Simulation summary

compound & symmetry & system & functional & remark & highest optical phonon frequency at Γ [cm-1] \\
\hline
Ir4PdAuZn6 & I4/mmm & -1% strain applied along the [001] axis & DFT-r2SCAN & without LO-TO splitting & 237 \\
CGe2Si5 & I-42m & strained +1.5% in shear between [110] and [001] & DFT-PBEsol & without LO-TO splitting & 668 \\